Simulation summary

Q: What does HSE06 give for SrSn₅ [P6/mmm] (remark: doubtful: it includes the strain energy of another functional's geometry)?
A: The formation energy is -0.2 eV per atom.

Task: estimate the PET-OMat-S (machine-learned potential) result for NiAs-type SnCu.
Answer: lowest optical phonon at the zone centre (negative if imaginary) 100.4 cm⁻¹